First-principles data

BaMg5Bi4 (space group P-3m1, #164); r2SCAN+rVV10; bulk modulus: 39 GPa
chalcopyrite ZnSiP2 (space group I-42d); HSE06 hybrid DFT; net moment: 0.00 μB per atom
stannite Cu2ZnGeS4 (space group I-42m); Boltzmann equation in r2SCAN+rVV10; share of the lattice thermal conductivity that is tunnelling between modes at 300 K by the Boltzmann equation in r2SCAN: 1.41 %; ratio of the best direction's lattice thermal conductivity to the worst's at 300 K by the Boltzmann equation in r2SCAN: 1.16; lattice thermal conductivity in its worst direction at 300 K by the Boltzmann equation in r2SCAN: 9.29 W/(m K); mean width of the phonons, as a share of their frequency, at 300 K by the Boltzmann equation in r2SCAN: 2.00 %; mean lattice thermal conductivity at 300 K by the Boltzmann equation in r2SCAN: 10.26 W/(m K)
cubic CsFeO2; r2SCAN+U with independent particles and r2SCAN+U's gap, at long wavelengths; long-wave birefringence by independent particles: 0.000; long-wave refractive index by independent particles: 1.96